First-principles data

r²SCAN gives the MgVN2 (10-1) surface (P2/c) (MgVN2-terminated, with MgVN2 beneath, from the bulk band edges) an ionization energy of 3.33 eV.